At the r²SCAN+U level, rhombohedral cuprous ferrite (CuFeO₂) (R3̄) shows a gain of a non-collinear order over the lowest collinear one of 16.8 meV per magnetic atom, a gain of a non-collinear order with the crystal held of 19.4 meV per magnetic atom, a gain of a non-coplanar order over the lowest flat or collinear one of 0.0 meV per magnetic atom, a gain of the lowest order found, collinear or not, over the try's own of 18.6 meV per magnetic atom, an angle between the nearest spins that lie on no one line of 120 ° and a net moment per magnetic atom with spins free to turn of 0.00 μB.

At the r²SCAN+U level, trigonal AlCu₁₅Fe₃GaNO₃₈Sc₁₅Ti (P3) shows a gain of a non-collinear order over the lowest collinear one of 23.9 meV per magnetic atom, a gain of a non-collinear order with the crystal held of 29.4 meV per magnetic atom, a gain of a non-coplanar order over the lowest flat or collinear one of 0.0 meV per magnetic atom, a gain of the lowest order found, collinear or not, over the try's own of 23.9 meV per magnetic atom, an angle between the nearest spins that lie on no one line of 120 ° and a net moment per magnetic atom with spins free to turn of 0.00 μB.

According to DFT-r2SCAN, cubic antiperovskite AgMn₃N has a gain of a non-collinear order over the lowest collinear one of 29.6 meV per magnetic atom, a gain of a non-collinear order with the crystal held of 30.4 meV per magnetic atom, a gain of a non-coplanar order over the lowest flat or collinear one of 13.6 meV per magnetic atom, a gain of the lowest order found, collinear or not, over the try's own of 29.6 meV per magnetic atom, an angle between the nearest spins that lie on no one line of 80 ° and a net moment per magnetic atom with spins free to turn of 2.32 μB.

According to r²SCAN+U, Cu10Fe2Sc11ZrO25N (Pm) has a gain of a non-collinear order over the lowest collinear one of 0.0 meV per magnetic atom, a gain of a non-collinear order with the crystal held of 0.0 meV per magnetic atom, a gain of a non-coplanar order over the lowest flat or collinear one of 0.0 meV per magnetic atom, a gain of the lowest order found, collinear or not, over the try's own of 0.0 meV per magnetic atom, a net moment per magnetic atom with spins free to turn of 0.00 μB and a magnetisation with spins free to turn of 0.00 T.

According to DFT (LDA), L12 Mn3Ir (Pm-3m) has a gain of a non-collinear order over the lowest collinear one of 76.3 meV per magnetic atom, a gain of a non-collinear order with the crystal held of 76.3 meV per magnetic atom, a gain of a non-coplanar order over the lowest flat or collinear one of 0.0 meV per magnetic atom, a gain of the lowest order found, collinear or not, over the try's own of 76.3 meV per magnetic atom, an angle between the nearest spins that lie on no one line of 120 ° and a net moment per magnetic atom with spins free to turn of 0.00 μB.

At the r²SCAN+rVV10 level, monoclinic Bi₁₄Fe₁₂O₃₉ (C2) shows a gain of a non-collinear order over the lowest collinear one of 0.0 meV per magnetic atom, a gain of a non-collinear order with the crystal held of 0.0 meV per magnetic atom, a gain of a non-coplanar order over the lowest flat or collinear one of 0.0 meV per magnetic atom, a gain of the lowest order found, collinear or not, over the try's own of 0.0 meV per magnetic atom, a net moment per magnetic atom with spins free to turn of 0.00 μB and a magnetisation with spins free to turn of 0.00 T.

According to DFT-r2SCAN, Mn3Pd (P63/mmc) has a gain of a non-collinear order over the lowest collinear one of 18.1 meV per magnetic atom, a gain of a non-collinear order with the crystal held of 18.7 meV per magnetic atom, a gain of a non-coplanar order over the lowest flat or collinear one of 0.0 meV per magnetic atom, a gain of the lowest order found, collinear or not, over the try's own of 18.1 meV per magnetic atom, an angle between the nearest spins that lie on no one line of 120 ° and a net moment per magnetic atom with spins free to turn of 0.00 μB.

According to r²SCAN+U+rVV10, triclinic Fe₉(OH)₂₇·5H₂O (P1) has a gain of a non-collinear order over the lowest collinear one of 8.2 meV per magnetic atom, a gain of a non-collinear order with the crystal held of 7.6 meV per magnetic atom, a gain of a non-coplanar order over the lowest flat or collinear one of 0.0 meV per magnetic atom, a gain of the lowest order found, collinear or not, over the try's own of 8.2 meV per magnetic atom, an angle between the nearest spins that lie on no one line of 132 ° and a net moment per magnetic atom with spins free to turn of 0.00 μB.

According to r²SCAN+U, orthorhombic Cu₃FeO₃ (Pca2₁) has a gain of a non-collinear order over the lowest collinear one of 9.0 meV per magnetic atom, a gain of a non-collinear order with the crystal held of 3.9 meV per magnetic atom, a gain of the lowest order found, collinear or not, over the try's own of 9.0 meV per magnetic atom and a lead of the lowest order, collinear or not, over parallel spins of 169 meV per magnetic atom.

According to r²SCAN+U, cubic O₁₆Ti₃V₁₀ (Pm3̄n) has a gain of a non-collinear order over the lowest collinear one of 0.5 meV per magnetic atom, a gain of a non-collinear order with the crystal held of 4.8 meV per magnetic atom, a gain of a non-coplanar order over the lowest flat or collinear one of 0.5 meV per magnetic atom, a gain of the lowest order found, collinear or not, over the try's own of 0.5 meV per magnetic atom, an angle between the nearest spins that lie on no one line of 125 ° and a net moment per magnetic atom with spins free to turn of 0.00 μB.

At the r²SCAN+U level, tetragonal BaFe₆K₂O₁₁ (P4bm) shows a gain of a non-collinear order over the lowest collinear one of 14.8 meV per magnetic atom, a gain of a non-collinear order with the crystal held of 16.8 meV per magnetic atom, a gain of a non-coplanar order over the lowest flat or collinear one of 0.0 meV per magnetic atom, a gain of the lowest order found, collinear or not, over the try's own of 14.8 meV per magnetic atom, an angle between the nearest spins that lie on no one line of 140 ° and a net moment per magnetic atom with spins free to turn of 0.00 μB.